First-principles data

compound  symmetry  method  result
Ca3Pd7As4  C2/m  r²SCAN  per-atom electron population of the occupied Pd(4d) states 9.3; band center ε_4d − EF of occupied Pd states -3.18 eV; per-atom electron population of the occupied As(4s) states 1.7; band center ε_4s − EF of occupied As states -11.70 eV; per-atom electron population of the occupied As(4p) states 3.9; band center ε_4p − EF of occupied As states -3.84 eV
C18H20B2F6MnN12Sb  No. 2  r2SCAN+rVV10  per-atom electron population of the occupied Mn(3d) states 5.3; centroid of the occupied Mn 3d PDOS (E_VBM = 0) -2.53 eV; per-atom electron population of the occupied Sb(5s) states 0.6; centroid of the occupied Sb 5s PDOS (E_VBM = 0) -10.64 eV; per-atom electron population of the occupied Sb(5p) states 0.8; centroid of the occupied Sb 5p PDOS (E_VBM = 0) -7.51 eV
Y5In3  No. 65  r²SCAN  per-atom electron population of the occupied Y(4d) states 2.0; band center ε_4d − EF of occupied Y states -1.38 eV; per-atom electron population of the occupied In(5s) states 1.2; band center ε_5s − EF of occupied In states -5.59 eV; per-atom electron population of the occupied In(5p) states 2.5; band center ε_5p − EF of occupied In states -1.62 eV
Nb4Co5Sb5  No. 82  r²SCAN  per-atom electron population of the occupied Sb(5p) states 3.5; centroid of the occupied Sb 5p PDOS (E_VBM = 0) -3.30 eV